DFT results

At the PBEsol level, RuPtNi$_{2}$Al$_{4}$ in P4mm shows a compression modulus of 190 GPa. According to r²SCAN, Si substituting for Al (next to 6 Al, 3 Hf and 3 Ti) in HfTi4Al2C3 in R3m (1 in 8) has a lattice constant a of 3.108 Å, a unit cell dimension c of 48.63 Å, an average bond length at the dopant site (12 nearest neighbors) of 2.993 Å and a per-atom volume change ΔV/V$_{0}$ of -0.802 %.